Calculated properties

gaseous GeEt3Cl, name: chlorotriethylgermane by binary-encounter-Bethe (BEB) theory on Hartree-Fock orbitals with an ωB97M-V threshold (remark: not checked against measurements) => total cross section for ionization by electron impact at 70 eV 23.0 Å², total cross section for ionization by electron impact at 100 eV 22.2 Å², total cross section for ionization by electron impact at 200 eV 17.3 Å², total cross section for ionization by electron impact at 500 eV 9.98 Å², total cross section for ionization by electron impact at 1000 eV 6.01 Å²
TaN (P-6m2), cleavage on the (0001) plane, WC-type structure, cut between atomic planes 1.44 Å apart, with Ta outermost on one side and N on the other by PBEsol on rescaled r2SCAN geometries (remark: not checked against measurements; may be of another magnetic state) => relaxed work of separation W_sep in the 1×1 surface cell (both surfaces combined) 8.33 J m-2, sum of the unrelaxed surface energies of the two cleavage faces (γ1 + γ2) 11.45 J m-2, rigid-block cohesive strength estimated at the separation of maximum traction in r2SCAN 91.6 GPa
electron-impact dissociative attachment of SnF4(AsH3) gas forming SnF3(AsH3) and F⁻ by B2GP-PLYP-D3(BJ)//ωB97X-D3(BJ) (remark: not checked against measurements) => thermochemical threshold Eth(0 K) 1.27 eV
In-Ga-Zn oxide (amorphous, 4:1:1 metal atomic ratio), In atom (bonded to 5 O; 3.24 Å from the defect) at an O vacancy holding two H (charge +2; as one H on metal and a hydroxyl; the missing O was bonded to 2 In, 1 Ga and 1 Zn; nearest metals In at 1.6 Å, Ga at 2.4 Å, In at 2.5 Å, Zn at 2.8 Å and In at 3.7 Å) by LAK on r2SCAN geometries (remark: such values missed their lab check, which had only other elements; a learned potential made the glass; the sign means little, as η is near 1) => quadrupole coupling constant C_Q of ¹¹⁵In -211 MHz
gas-phase reaction O3 → O2 + O by a collision-limit estimate on PBE0-D3(BJ) with Lindemann falloff (remark: not checked against measurements) => lg(k_upper / s⁻¹) at 300 °C, 100 Pa of N2 1.8
monoclinic ordered Ga0.125Al0.875N (Cm), substitutional platinum impurity at the aluminum site, atomically ordered alloy, substitution at the 2a Wyckoff site, 4 neighbouring N atoms, average site–N distance 1.90 Å by r2SCAN with HSE06 band edges (remark: spin-orbit coupling matters here, and is left out; less sure for a partly filled d or f shell; the host's gap may be too narrow) => (−/2−) double acceptor level above the valence band 3.67 eV, (−/2−) double acceptor level below the conduction band 1.56 eV
low-density a-InGaZnO4 (ρ = 5.24 g/cm³), Zn atom (bonded to 4 O at 1.92 to 2.22 Å), sample 2, generated by quenching, no defect introduced by LAK on r2SCAN geometries (remark: such values missed their lab check; a learned potential made the glass; the sign means little, as η is near 1) => nuclear quadrupole coupling constant C_Q of ⁶⁷Zn 28.3 MHz
low-k organosilicate glass (SiCOH) with a 1:1 CH3:Si ratio (Si22C22O33H66 supercell), reaction Si-O + HBr → Si-Br + H-O of one molecule with one Si-O bond, at one 1.64 Å bond picked for a low transition state, with the attacked Si bonded to O at 1.61, O at 1.64, O at 1.64 and C at 1.84 Å, and the leaving O to 2 Si at an angle of 127° to the bond, in the product by r2SCAN+rVV10 (remark: the glass is a bond-switching model) => Bader charge on the attacked Si atom 3.01 e, Bader effective charge of the departing O atom -1.46 e, QTAIM charge of the molecule's Br atom -0.71 e, Bader charge on the transferred H atom 0.63 e
V_O–F complex near the a-HfO2/a-In2O3 interface, distance from interface 1 into the amorphous HfO2: 2.0 Å by HISS (remark: one site in one model; a lower structure may be missing; not checked against measurements) => passivation reaction energy referenced to F2 molecules, with the Fermi level at mid-gap of amorphous In2O3 (negative = exothermic) -3.19 eV, E_reaction (passivation by HF, −1/2 H2) at EF = E_midgap of a-In2O3, negative for exothermic -0.15 eV
amorphous indium-zinc oxide (1:1 In:Zn), Zn atom (neighbours O at 1.95, 1.96, 2.05 and 2.18 Å; H at 1.83 Å; nearest metal Zn at 2.76 Å; 1.83 Å from the defect) at an O vacancy holding one H (charge -1; as H on metal; the missing O was bonded to 3 In and 1 Zn; nearest metals In at 1.7 Å, In at 2.3 Å, In at 2.5 Å, In at 2.5 Å and Zn at 3.5 Å) by HSE06 on r2SCAN geometries (remark: such values missed their lab check; a learned potential made the glass; it may ionize in a larger cell; metals trap two of the electrons, and in HSE06 such forms are almost never as stable as charge +1) => nuclear quadrupole coupling constant C_Q of ⁶⁷Zn -11.5 MHz, EFG tensor asymmetry 0.80
pristine anatase TiO2(101), ordered monolayer of the phosphonic acid C4H11O3P (R-PO(OH)2 → RPO3H* + H*, R = butyl, H* on a surface anion), surface density 2.58 molecules per nm², 1 in each cell by r2SCAN+rVV10 on rev-vdW-DF2 geometries (remark: not checked against measurements) => ΔE_rxn per molecule (vs uncoated surface + gas, negative if favourable) -2.82 eV
In-Ga-Zn oxide (amorphous, 2:1:1 metal atomic ratio), In atom (bonded to 6 O at 2.07 to 2.51 Å), sample 1, generated by quenching, no defect introduced by HSE06 on r2SCAN geometries (remark: such values missed their lab check, which had only other elements; a learned potential made the glass; the sign means little, as η is near 1) => quadrupole coupling constant C_Q of ¹¹⁵In 235 MHz
monoclinic HfO2 (P21/c), F on O's site next to a vacancy of O, on the O site with 4 Hf neighbours at a mean 2.20 Å and the O site with 3 Hf neighbours at a mean 2.08 Å, net spin 1 μB at charge +2 and 0 μB at charge +1, in a metastable form at charge +2 by HISS (remark: the pair isn't bound at some charges; such values missed their lab check) => vertical photoluminescence energy for electron capture at charge +2 1.47 eV, vertical photoionization energy for electron emission from charge state +1 3.60 eV
In-Ga-Zn oxide (amorphous, 5:1:6 metal atomic ratio), O atom (bonded to 1 Ga and 3 Zn; 3.49 Å from the defect) at interstitial H (charge +1; as a hydroxyl; nearest metals Zn at 2.5 Å, In at 2.6 Å, In at 2.7 Å, In at 3.1 Å and Ga at 3.2 Å) by HSE06 on r2SCAN geometries (remark: such values missed their lab check; a learned potential made the glass) => electric quadrupole coupling constant C_Q of the O-17 nucleus -2.40 MHz
hydroxylated α-cristobalite SiO2(101) (single silanols, 4.9 OH/nm²), C atom (in C2H8NOSi; bonded to 3 H and N; one of 2 alike) of the adsorbed product of the step O-SiH(NMe2)2* + H2O → O-SiH(NMe2)(OH)* + HNMe2 (earlier: SiH(NMe2)3 binds at O-H and loses NMe2 as HNMe2), areal coverage of 0.61 per square nanometer by HSE06 ΔSCF on r2SCAN+rVV10 geometries (remark: not checked against measurements; the product may have lower forms) => C 1s binding energy shift with respect to C bound to 3 H and one N in gaseous tris(dimethylamino)silane 0.20 eV
cubic scandium trialuminide (Al3Sc) (Pm-3m), Al-site Mn at the (111) superlattice intrinsic stacking fault, rigid-body shift (1/3)[-1-12] by DFT (r2SCAN) => Q_Bader(Mn), site nearest the fault plane -0.45 e, nearest-neighbor distance of Mn on the site nearest the fault plane 2.729 Å, manganese Bader net charge away from the fault (bulk-like site) -0.36 e, nearest-neighbor distance of Mn far from the fault 2.832 Å, relaxation volume Ω_rel in the bulk-like region distant from the fault 0.7 Å³
polar orthorhombic (Pca21) HfO2 with Mn on 3.12% of the cation sites and compensating vacancies on 1.56% of the O sites, 0 GPa, one Hf31MnO63 quasirandom supercell, lowest of the unconstrained ferroelectric switching paths found, 32 formula units by DFT (LDA) (remark: not checked against measurements) => transition-state energy for polarization switching, relative to the initial polar state 53.6 meV per formula unit
HCl(ads) on clean Mo(110), coverage 0.89 per nm², reacted: split into Cl (on Mo) and H (on Mo), 1 Cl-H bond opened by RPBE (remark: the same calculation in r2SCAN+rVV10 missed its lab check; other products may be lower) => E_ads for reactive adsorption from the gas phase (negative if exothermic) -2.25 eV
gas-phase reaction CH3CH(CH3)NH2 → CH3CHCH3 + NH2 by optB88-vdW//PBE0-D3(BJ) (remark: not checked against measurements) => molar reaction enthalpy at 298 K 342.0 kJ/mol
gaseous NiCl2(NH3), name: amminedichloronickel by ωB97X-D3(BJ) => distance from the nickel centre to a ligand chlorine atom 2.136 Å, interatomic distance d(Ni-N) 2.041 Å, chlorine–nickel–chlorine angle 160 deg, Cl–Ni–N angle 100 deg
an isolated pair of neutral O and Pt atoms, lowest electronic state found by scalar-relativistic r2SCAN => excitation energy from the lowest to the next electron configuration found at 1 Å 0.94 eV
IrH(PF3)3 on the (111) surface of iridium by optB88-vdW//rev-vdW-DF2 (remark: the same calculation in rev-vdW-DF2 missed its lab check) => formation energy ΔEf with respect to solid iridium and gaseous HF, PH3 and H2 -8.71 eV
reaction Ti(CH3C(CH2)CH3)CpCl2* → TiCpCl2* + CH3C(CH2)CH3* on Al-terminated γ-TiAl(110) by RPBE//rev-vdW-DF2 (remark: this method puts whole depositions too far uphill; may include the slab's own magnetism) => reaction energy relative to isolated adsorbed species, without coadsorbate interactions -1.00 eV
monoclinic ZrO2, space group P21/c, with Ge substituted on 12.5% of the cation sublattice, σ = 0, single SQS configuration, Zr28Ge4O64 by r2SCAN+rVV10 (remark: not checked against measurements; the monoclinic phase is strongly distorted) => mean optical dielectric constant 4.78